Computed values

Au1 C1 Nb2 (R-3m) (biaxially strained by +1.5% in the (10-10) plane) was studied in r2SCAN-L, where its near-Fermi-level density of states (DOS, window half-width ≈ 0.2 eV) equals 0.527 states/eV per atom, its average vF equals 4.472 10⁵ m/s, its strain-induced change in total energy equals 6.496 meV atom⁻¹ and its average in-plane stress (σxx + σyy)/2 (tensile > 0) equals 4.852 GPa.

Within DFT-PBEsol, CuNb5 (Cmmm) is found to have a near-Fermi-level density of states (DOS, window half-width ≈ 0.2 eV) of 0.814 states/eV per atom, a GH of 48.79 GPa, an E_Hill of 134.3 GPa, a Poisson's ratio from the Hill-averaged bulk and shear moduli of 0.376, a longitudinal wave velocity of the polycrystalline aggregate of 5.302 km s⁻¹ and a transverse sound velocity vt of the polycrystalline aggregate of 2.363 km s⁻¹.

Within DFT (r2SCAN), Sr2PtPd3 (R-3m) (+1.6% biaxial strain in the (10-10) plane) is found to have a near-Fermi-level density of states (DOS, window half-width ≈ 0.2 eV) of 0.454 states/eV per atom, a strain-induced change in total energy of 4.980 meV atom⁻¹ and an average in-plane stress (σxx + σyy)/2 (tensile > 0) of 2.391 GPa.

Within DFT (LDA), alpha′-Ag3In (Pm-3m) (+2.25% shear strain between [001] and [110]) is found to have a near-Fermi-level density of states (DOS, window half-width ≈ 0.2 eV) of 0.284 states/eV per atom, an average vF of 12.45 10⁵ m/s and a shear component of the stress tensor of 0.572 GPa.

W6RuCo (Pm-3) was studied in HISS, where its near-Fermi-level density of states (DOS, window half-width ≈ 0.2 eV) equals 0.598 states/eV per atom.

Within OFR2, WC-type NbN (P-6m2) (+4.5% shear strain between [11-20] and [1-100]) is found to have a near-Fermi-level density of states (DOS, window half-width ≈ 0.2 eV) of 0.091 states/eV per atom, a ρ × λ (directional average) of 68.54 10⁻¹⁶ Ω m², a strain-induced change in total energy of 13.31 meV atom⁻¹ and a shear component of the stress tensor of 8.764 GPa.

Cu1 Mo2 Rh1 (I4/mmm) (keeping the Mo2IrRh lattice) was studied in optPBE-vdW, where its near-Fermi-level density of states (DOS, window half-width ≈ 0.2 eV) equals 1.353 states/eV per atom and its average vF equals 2.793 10⁵ m/s.

CsCl-type RhHf was studied in hybrid DFT (HSE06), where its near-Fermi-level density of states (DOS, window half-width ≈ 0.2 eV) equals 0.720 states/eV per atom and its average vF equals 6.641 10⁵ m/s.